{"formula": "bixbyite diindium trioxide", "sg": "Ia-3", "case": "In-site Ti neighboring O-site C, charge +2, spin 1/2, on the In site with 6 O at a mean 2.19 Å, about C1 symmetry, nucleus: In with 5 O at 2.09 to 2.18 Å, 3.5 Å from the atom with the most spin", "xc": "hybrid DFT (HSE06)", "remark": "the isotropic part lacks core polarization", "isotropic ¹¹⁵In hyperfine coupling a [MHz]": 15.3, "axial ¹¹⁵In hyperfine coupling b (A∥ = a + 2b) [MHz]": 2.81}